An In atom (bonded to 5 O; to 6 O without the defect; 2.23 Å from the defect) at an O vacancy (charge +2; the missing O was bonded to 3 In and 1 Zn; nearest metals In at 2.2 Å, In at 2.4 Å, In at 2.8 Å, In at 3.3 Å and Zn at 3.5 Å) in a-InGaZnO$_4$ at a low density of 5.53 g/cm³ was studied in r2SCAN (remark: such values missed their lab check, which had only other elements; a learned potential made the glass; includes a lasting rearrangement of the glass), where its quadrupole coupling C_Q of ¹¹⁵In equals 380 MHz and its field-gradient asymmetry η equals 0.40.